Calculated properties

We ran r²SCAN+rVV10 on C₂H₄Cl₂Pt (space group P-1, triclinic) and found that its mean Pt Bader volume is 20.0 Å3, its mean C Bader volume is 10.3 Å3, its mean H Bader volume is 6.0 Å3 and its mean Cl Bader volume is 27.8 Å3. When BiPu₃Rb₃Se₈ (space group C2/m, monoclinic) is calculated with r²SCAN+rVV10, the mean Rb Bader volume is 29.2 Å3, the mean Bi Bader volume is 24.0 Å3, the mean Pu Bader volume is 21.2 Å3 and the mean Se Bader volume is 38.2 Å3. We ran r²SCAN+rVV10 on rhombohedral C60 polymer (C) and found that its mean C Bader volume is 9.3 Å3. We ran r2SCAN on Ag₈Se₂Te (space group Cm, monoclinic) and found that its mean Ag Bader volume is 18.9 Å3, its mean Te Bader volume is 28.1 Å3 and its mean Se Bader volume is 25.5 Å3. We ran r2SCAN on Ni₃ScSi₂ (space group C2/m, monoclinic) and found that its mean Sc Bader volume is 10.6 Å3, its mean Ni Bader volume is 13.3 Å3 and its mean Si Bader volume is 13.8 Å3. When Sc2HfZrN4 (space group P2/m) is calculated with r2SCAN, the mean Sc Bader volume is 8.9 Å3, the mean Hf Bader volume is 10.9 Å3, the mean Zr Bader volume is 11.1 Å3 and the mean N Bader volume is 13.2 Å3. We ran r2SCAN on BiCu₄FePbS₆ (space group Pmc2₁, orthorhombic) and found that its mean Pb Bader volume is 23.0 Å3, its mean Bi Bader volume is 23.2 Å3, its mean Cu Bader volume is 13.2 Å3, its mean Fe Bader volume is 11.1 Å3 and its mean S Bader volume is 23.4 Å3. When AgCoLa₄ (space group P2₁/m, monoclinic) is calculated with r2SCAN, the mean La Bader volume is 29.3 Å3, the mean Co Bader volume is 25.3 Å3 and the mean Ag Bader volume is 35.2 Å3. When CoIrPt₂ (space group R3m, rhombohedral) is calculated with r2SCAN, the mean Co Bader volume is 10.2 Å3, the mean Ir Bader volume is 15.3 Å3 and the mean Pt Bader volume is 15.5 Å3. When CuMnPt₆ (space group P4/mmm, tetragonal) is calculated with r2SCAN, the mean Mn Bader volume is 9.4 Å3, the mean Pt Bader volume is 16.3 Å3 and the mean Cu Bader volume is 10.0 Å3. We ran r²SCAN+rVV10 on BeBi₂Cs₄ (space group R-3m, rhombohedral) and found that its mean Cs Bader volume is 45.1 Å3, its mean Be Bader volume is 7.5 Å3 and its mean Bi Bader volume is 74.2 Å3. When MnRu6Al5 (space group Cmmm) is calculated with r2SCAN, the mean Mn Bader volume is 9.8 Å3, the mean Ru Bader volume is 20.7 Å3 and the mean Al Bader volume is 5.0 Å3. When Cu₂Ni₅Rh₂ (space group C2/m, monoclinic) is calculated with r2SCAN, the mean Ni Bader volume is 10.7 Å3, the mean Rh Bader volume is 14.7 Å3 and the mean Cu Bader volume is 10.6 Å3. When NiPS₃ (space group R-3, rhombohedral) is calculated with r²SCAN+rVV10, the mean Ni Bader volume is 10.5 Å3, the mean P Bader volume is 11.2 Å3 and the mean S Bader volume is 23.6 Å3. When Al₄HfNi₂Sc (space group Amm2, orthorhombic) is calculated with r2SCAN, the mean Sc Bader volume is 11.3 Å3, the mean Hf Bader volume is 15.6 Å3, the mean Ni Bader volume is 25.6 Å3 and the mean Al Bader volume is 11.4 Å3. We ran r2SCAN on BaGa₂Pd₂ (space group P2₁/c, monoclinic) and found that its mean Ba Bader volume is 28.1 Å3, its mean Pd Bader volume is 23.7 Å3 and its mean Ga Bader volume is 19.6 Å3. When Ga₃LaPd (space group I4mm, tetragonal) is calculated with r2SCAN, the mean La Bader volume is 22.6 Å3, the mean Pd Bader volume is 22.3 Å3 and the mean Ga Bader volume is 18.4 Å3. When AlGeO₅Y (space group C2/c, monoclinic) is calculated with r2SCAN, the mean Y Bader volume is 12.6 Å3, the mean Al Bader volume is 3.2 Å3, the mean Ge Bader volume is 7.5 Å3 and the mean O Bader volume is 13.2 Å3. We ran r²SCAN+rVV10 on Bi₂N₂Se₃ (space group P-1, triclinic) and found that its mean Bi Bader volume is 26.3 Å3, its mean N Bader volume is 17.7 Å3 and its mean Se Bader volume is 35.8 Å3. When MgP₄ (space group P2₁/c, monoclinic) is calculated with r2SCAN, the mean Mg Bader volume is 6.2 Å3 and the mean P Bader volume is 23.1 Å3. We ran r2SCAN on AgAu3Zn8 (space group Fmmm) and found that its mean Ag Bader volume is 19.2 Å3, its mean Au Bader volume is 22.3 Å3 and its mean Zn Bader volume is 14.1 Å3. When Ca2Fe(PO4)2·4H2O (space group P-1) is calculated with r²SCAN+U, the mean Ca Bader volume is 12.0 Å3, the mean Fe Bader volume is 9.9 Å3, the mean H Bader volume is 1.5 Å3, the mean P Bader volume is 2.8 Å3 and the mean O Bader volume is 15.2 Å3. When Ca₃InZn₂ (space group Cmmm, orthorhombic) is calculated with r2SCAN, the mean Ca Bader volume is 15.5 Å3, the mean Zn Bader volume is 34.1 Å3 and the mean In Bader volume is 40.0 Å3. When C₁₂H₁₄I₂N₂Zn (space group C2/c, monoclinic) is calculated with r²SCAN+rVV10, the mean N Bader volume is 12.9 Å3, the mean H Bader volume is 6.0 Å3, the mean Zn Bader volume is 13.3 Å3, the mean C Bader volume is 11.1 Å3 and the mean I Bader volume is 50.6 Å3. We ran r2SCAN on Au₁₄CuPt (space group Amm2, orthorhombic) and found that its mean Pt Bader volume is 17.8 Å3, its mean Cu Bader volume is 11.6 Å3 and its mean Au Bader volume is 17.4 Å3. We ran r2SCAN on Hf₃MgN₆Sc₂ (space group C2/m, monoclinic) and found that its mean Mg Bader volume is 4.8 Å3, its mean Sc Bader volume is 8.9 Å3, its mean Hf Bader volume is 10.6 Å3 and its mean N Bader volume is 13.6 Å3. When HfMgSc₂ (space group R-3m, rhombohedral) is calculated with r2SCAN, the mean Sc Bader volume is 17.5 Å3, the mean Mg Bader volume is 28.0 Å3 and the mean Hf Bader volume is 31.8 Å3. When MgSn₆Sr (space group Amm2, orthorhombic) is calculated with r2SCAN, the mean Sr Bader volume is 20.9 Å3, the mean Mg Bader volume is 9.0 Å3 and the mean Sn Bader volume is 33.6 Å3. When ordered WTe₀.₅Se₁.₅ (space group P-6m2, hexagonal) is calculated with r²SCAN+rVV10, the mean W Bader volume is 14.9 Å3, the mean Te Bader volume is 27.7 Å3 and the mean Se Bader volume is 24.5 Å3. We ran r²SCAN+rVV10 on AlCuP₂Se₆ (space group R3, rhombohedral) and found that its mean Cu Bader volume is 16.3 Å3, its mean Al Bader volume is 6.0 Å3, its mean P Bader volume is 15.1 Å3 and its mean Se Bader volume is 29.6 Å3. We ran r2SCAN on Pd₄Pt₄Zn (space group I4/mmm, tetragonal) and found that its mean Pd Bader volume is 14.5 Å3, its mean Pt Bader volume is 16.5 Å3 and its mean Zn Bader volume is 10.0 Å3. We ran r2SCAN on Ag₂FePd₅ (space group I4/mmm, tetragonal) and found that its mean Fe Bader volume is 10.8 Å3, its mean Pd Bader volume is 15.9 Å3 and its mean Ag Bader volume is 15.7 Å3.